## ThCo2H2 (P6/mmm)
DFT (LDA) results
density of states within about 0.2 eV of the Fermi energy: 0.670 states/eV per atom

## NbSnS3Se (P3m1)
PBE+D3(BJ) results
density of states within about 0.2 eV of the Fermi energy: 0.426 states/eV per atom